Q: What does DFT-PBEsol give for the band of the bend of OH bonded to Si (mixed with the Si-O stretch of OH bonded to Si; the higher in wavenumber of 2 such; one mode per cell) at the reacting site after the step O-H* + HfCl4 → O-HfCl3* + HCl on (10-10) surface of α-quartz SiO2 bearing 7.6 vicinal silanols per nm² (1.3 nm² cell) (remark: such values missed their lab check in r2SCAN+rVV10; the product may have lower forms)?
A: The harmonic wavenumber is 1085 cm-1.